DFT results

* CdMgSe2 (space group No. 122): TM cell volume per atom 27.1 Å³/atom
* ZrFeCo4 (space group F-43m), -3.6% biaxial strain in the (001) plane, other dimensions held: DFT-HSE06 calculated bandgap energy 0.00 eV
* W2Ta3 (space group No. 12): DFT-HSE06 electronic density of states near the Fermi level (within about 0.2 eV) 0.703 states/eV per atom
* HfLi2Ba2S5 (space group No. 12): PET-MAD-S 1.6 (machine-learned potential) formation energy from the elements -2.05 eV/atom